Simulation summary

B3LYP-D4/C-PCM with 12 explicit outer waters predicts that [Sr(C6H5O7)(OH)(H2O)4]²⁻(aq) (square antiprismatic, singlet, ligand bound by 1 alcohol OH and 2 carboxyl O, protonated at coordinated alcohol O; ligand, in any protonation state: citrate) has a mean bond length from Sr to the ligand's carboxyl O of 2.592 Å, a mean bond length from Sr to the ligand's alcohol OH of 2.615 Å, a mean bond length from Sr to hydroxide of 2.524 Å, a mean bond length from Sr to water of 2.700 Å, a number of hydrogen bonds donated to the outer waters of 6 and a number of hydrogen bonds accepted from the outer waters of 9.
optB88-vdW//rev-vdW-DF2 gives SiHI2 on Si-terminated C54 TiSi2(111) with preadsorbed CH3 (10.3 nm⁻²) (1.36 nm² cell) (remark: the same calculation in rev-vdW-DF2 missed its lab check on clean surfaces; the surface itself rearranges; includes a transfer of charge that depends on the cell, and is probably overstated; the layer has a lower arrangement that the search missed; may include a further rebuilding of the surface) a formation energy (against HI(g), SiH4(g) and H2(g)) of -1.06 eV.
r2SCAN + Boltzmann transport with a constant mean free path predicts that monoclinic Ta4Pd3Te16 (C2/m) (r2SCAN structure, axes b < c < a) (remark: not checked against measurements; without dispersion, so weakly bound layers or chains may lie too far apart) has a transverse orbital magnetoresistance Δρ/ρ (averaged over three axes, with field times mean free path at 100 T nm) of 2.5 %, a transverse orbital magnetoresistance Δρ/ρ (averaged over three axes, with field times mean free path at 1000 T nm) of 64 %, a longitudinal orbital magnetoresistance Δρ/ρ (averaged over three axes, with field times mean free path at 100 T nm) of 1.8 % and a longitudinal orbital magnetoresistance Δρ/ρ (averaged over three axes, with field times mean free path at 1000 T nm) of 43 %.
transition-state theory with Eckart tunneling on ωB97M-V//ωB97X-D3(BJ) gives the gas-phase protolysis Ru(MeCp)2 + HI → Ru(MeCp)I + MeCpH (MeCpH: 1-methylcyclopentadiene) (remark: this method missed its lab check on rates) a log10 of the reaction probability per collision (100 °C, high-pressure limit) of -20.4, a log10 of the reaction probability per collision (200 °C, high-pressure limit) of -16.2, a log10 of the reaction probability per collision (300 °C, high-pressure limit) of -14.0 and a log10 of the reaction probability per collision (400 °C, high-pressure limit) of -12.5.
LDA on r2SCAN geometries gives the coherent twin boundary on (111) in cubic aluminum antimonide (F-43m) (a rotation twin) (remark: not checked against measurements) a fault energy of 9.6 mJ/m².
RPBE ΔSCF on r2SCAN+rVV10 geometries gives a C atom (in C5H5; bonded to H and 2 C, and to Al of the surface) of the adsorbed product of the step RuCp2 → Ru(C5H5)* + C5H5* on pristine Al(111) (coverage 0.91 per nm²) (remark: not checked against measurements; the product may have lower forms) a core-level C 1s binding-energy shift (relative to C bonded to H, 2 C and Ru in gaseous RuCp2, after adding the adsorbate-free surface's work function) of -1.82 eV.
DD-RSH-CAM predicts that the W interstitial (W_i) in monoclinic Al7BN8 (Cm) (an ordered alloy) (remark: a lower state may be missing; spin-orbit coupling matters here, and is left out; less sure for a partly filled d or f shell; a charge may not be stable; this method missed its lab check) has a transition level above valence band (0/-1) of 5.01 eV and a transition level below conduction band (0/-1) of 0.88 eV.
DFT (r2SCAN) predicts that Ge-site Fe (Fe_Ge) in rutile germanium dioxide (in its lowest form at each charge) (remark: the supercell may bias an open shell's anisotropy; not checked against measurements) has a slope of the formation energy with tensile biaxial strain in the (001) plane (charge -1, Fermi level at the valence band top) of -84 meV/% and a slope of the formation energy with tensile strain under uniaxial stress along [100] (charge -1, Fermi level at the valence band top) of -22 meV/%.